Calculated properties

LaPSeS3 (P2_1/c, No. 14)
functional: r²SCAN+rVV10
density: 3.79 g/cm³
cohesive energy: 4.53 eV/atom

NdIrPt2Be2 (Pmma, No. 51)
functional: r²SCAN+rVV10
density: 13.76 g/cm³
energy above competing phases: -27 meV/atom
states at Fermi level: 0.34 per eV per atom